compound & case & theory & remark & interaction energy (0.6 Å apart) [eV] & interaction energy (0.7 Å apart) [eV] & interaction energy (0.8 Å apart) [eV] & interaction energy (0.9 Å apart) [eV] & interaction energy (1 Å apart) [eV] & interaction energy (1.1 Å apart) [eV] \\
\hline
neutral Na atom interacting with a neutral Lu atom in vacuum & lowest potential curve found, separated-atom asymptote set to zero & scalar-relativistic r2SCAN & not checked against measurements & 617.5 & 352.5 & 213.2 & 136.1 & 90.12 & 60.66 \\